When the ligand transfer Cl* + HCOOH → HCOO* + HCl, which hands HCOO to a top Ga atom (originally bonded to 3 N and 2 Cl) on GaN(0001), with three Cl for every four top Ga atoms (1.05 nm² cell) is calculated with rev-vdW-DF2//r2SCAN+rVV10 (remark: not checked against measurements; other bonds change too; the polar slab has an unscreened field; the product has a lower form), the ΔE (separated reactants → separated products) is 0.46 eV.

We ran PBE0-D3(BJ) on the gas-phase reaction CrCp2 + HF → CrCpF + CpH (remark: not checked against measurements; a ground state's spin is unsure) and found that its ΔS(298 K, 1 bar) for the reaction is 68 J/(mol K).

When a F interstitial next to a F-for-O substitution in monoclinic zirconium oxide [P21/c, No. 14] (charge +1, spin 1/2, on the O site with 3 Zr at a mean 2.09 Å, about C1 symmetry, nucleus: Zr with 7 O at 2.05 to 2.27 Å, 3.53 Å from the atom with the most spin) is calculated with PBEsol on HSE06 geometries (remark: the isotropic part is numerically unsure by about 3 MHz; the isotropic part lacks core polarization), the ⁹¹Zr isotropic hyperfine coupling constant is 2.15 MHz.

When Ni(PF3)(a) → Ni(a) + PF3(a) on the NiAl(100) surface terminated by Al is calculated with harmonic transition-state theory on RPBE//rev-vdW-DF2 (remark: only an estimate, as no saddle converged), the log10 k_fwd (s⁻¹) at 200 °C is 0.8, the log10 k_fwd (s⁻¹) at 300 °C is 2.9, the log10 k_fwd (s⁻¹) at 400 °C is 4.4 and the log10 of the site-normalized backward rate constant in s⁻¹ at unit coverages, 300 °C is -0.5.

We ran r2SCAN meta-GGA on interstitial Fe in HfC [Fm-3m] (remark: not checked against measurements) and found that its solution energy of Fe relative to bulk Fe is 6.23 eV.

When CH3OH* dissociation to CH2OH* and H* on the Ru(0001) surface at a Cp precoverage of 1.9 nm⁻² (in-plane cell area 1.59 nm²) is calculated with rev-vdW-DF2, the C-H bond length in the transition state (breaking bond) is 1.47 Å, the modulus of the imaginary harmonic frequency of the transition structure on a rigid slab is 952 cm-1, the q_Bader(ads) at the TS is -0.19 e and the change in forward activation energy on including zero-point energy is -0.17 eV.

When a Mg-for-Al substitution next to a Ge-for-Al substitution in aluminium nitride (most stable configuration of each charge state) is calculated with HSE06 hybrid DFT (remark: the pair may not be bound; not checked against measurements), the transition level (0/2-) above Ev is 5.18 eV, the pressure coefficient of the (0/-2) transition level relative to the valence band maximum is 29 meV/GPa and the pressure coefficient of the energy separation from the (0/-2) level up to the CBM is 14 meV/GPa.

We ran r2SCAN+rVV10 on a surface O atom (bonded to W of the adsorbate; 2.7 Å above the adsorbate-free surface's top heavy atom) beside the adsorbed product of the step WF5* → WF4* + F* (earlier: WF6 dissociates at its bond to F) on clean m-HfO2(-111) (surface coverage 0.76 nm⁻²) (remark: the product may have lower forms) and found that its O–W(ads) bond length is 1.68 Å.

When Co on Ti's site in anatase TiO2 [I41/amd] (net spin 3 μB at charge +2 and 2 μB at charge +1, in a metastable form at charge +2) is calculated with r2SCAN meta-GGA (remark: the same atoms are lower as another defect; the host also self-traps holes; from an extrapolated curve; such barriers missed their lab check, and real ones can be far lower), the classical hole capture barrier at charge +1 from the configuration coordinate diagram is 0.11 eV and the activation barrier for capture of a hole at charge +1, Marcus model is 0.12 eV.

When a Ga atom (bonded to 4 O; 3.12 Å from the defect) at an O vacancy with two H 4.2 and 7.2 Å away (charge +2; as one H on metal and a hydroxyl; the missing O was bonded to 3 Ga; the metals nearest to the vacant site are Ga at 1.9 Å, Ga at 2.2 Å, Ga at 2.3 Å, Ga at 3.0 Å and Ga at 3.0 Å) in amorphous indium gallium oxide with an atomic In:Ga ratio of 1:5 is calculated with r2SCAN meta-GGA (remark: not checked against measurements; a learned potential made the glass; without the cell's charged background, about 0.2 eV higher per unit of positive charge; with the core hole its sign may differ), the Ga 1s BE shift (initial state only) vs. mean Ga BE of the defect-free film is -0.16 eV and the initial-state Ga 1s core-level binding energy shift relative to the same atom in the defect-free structure is -0.05 eV.

We ran r2SCAN+rVV10//rev-vdW-DF2 on H atom transfer from adsorbed C2H5 to the Al-terminated Ni2Al3(10-11) surface, leaving CH3CH* (remark: not checked against measurements) and found that its ΔrE for separately adsorbed species is 0.05 eV.

When the elementary step BI3* + * → BI2* + I* on Mo(110) is calculated with harmonic transition-state theory on rev-vdW-DF2 (remark: this method missed its lab check on barriers; no saddle, as the path falls straight to the products; a reactant or product has no intact minimum; further bonds break past the saddle), the log10 k_fwd (s⁻¹) at 200 °C is 12.7, the log10 k_fwd (s⁻¹) at 300 °C is 12.8, the log10 k_fwd (s⁻¹) at 400 °C is 12.8 and the log10 of the reactive sticking coefficient at 300 °C is 0.0.